Calculated properties

According to r2SCAN, Pd1 Sb2 Sc6 [#189] has a formation enthalpy of -0.79 eV/atom.

At the r²SCAN+rVV10 level, C20H30Cl2O2P2Pt [#2] shows a V_zz at the Cl nucleus of 21.2 ×10²¹ V/m², an asymmetry parameter of the electric field gradient at Cl of 0.05, a Cl NQCC (absolute value) of 41.9 MHz and a highest-frequency Cl NQR line of 21.0 MHz.